Computed values

Formula & Symmetry & Functional & Bulk modulus [GPa] & experimental value \\
\hline
rhombohedral Mn$_3$TeO$_6$ & R$\bar{3}$ & r²SCAN+U & 130 & - \\
Mn3FeS6 & P1 & r²SCAN+rVV10 & 35 & - \\
monoclinic V$_{47}$MgN$_{24}$ & Cm & r²SCAN & 281 & - \\
Y7Ta3O18 & P-1 & r²SCAN & 171 & - \\
triclinic Cr$_7$YNd$_8$O$_{24}$ & P$\bar{1}$ & r²SCAN+U & 186 & - \\
Heusler InAg$_2$Sc & - & r²SCAN+rVV10 & 101 & - \\
TmPt2Cu & P4/mmm & r²SCAN & 169 & - \\
RbSc3S4 & P63/mmc & r²SCAN & 71 & - \\
tetragonal Co$_2$TaB$_2$ & I4/mmm & r²SCAN & 316 & - \\
MnCrF5 & C2/c & r²SCAN+U & 87 & - \\
cubic Pa$_{15}$SbN$_{16}$ & Im$\bar{3}$m & PBEsol & 215 & - \\
rhombohedral PbSnB$_2$O$_6$ & R$\bar{3}$ & r²SCAN+rVV10 & 126 & - \\
trigonal Ti$_3$Se$_2$S$_4$ & P3m1 & r²SCAN+D4 & 37 & - \\
tetragonal La$_2$O & P4/mmm & r²SCAN & 74 & - \\
monoclinic SnIn$_2$Se$_4$ & Cc & r²SCAN+rVV10 & 25 & - \\
neighborite (MgNaF$_3$) & - & r²SCAN+rVV10 & 81 & bulk modulus = 75.7 GPa (perovskite, 298 K, adiabatic, Voigt-Reuss-Hill average) \\
monoclinic MoTaO$_5$ & C2/c & r²SCAN & 208 & - \\
monoclinic BiB$_{15}$Se$_{16}$ & Cm & r²SCAN+D4 & 44 & - \\
triclinic Mo$_8$ZnCa$_7$O$_{32}$ & P1 & r²SCAN & 75 & - \\
trigonal CdAu$_2$Mg$_3$ & P$\bar{3}$m1 & r²SCAN & 76 & - \\
Ni2Rh3 & C2/m & r²SCAN & 225 & - \\
cubic AlRh$_7$ & Fm$\bar{3}$m & r²SCAN & 264 & - \\
SiAs4Se8 & P1 & r²SCAN+rVV10 & 23 & - \\
La3Si2 & P4/mbm & r²SCAN & 58 & - \\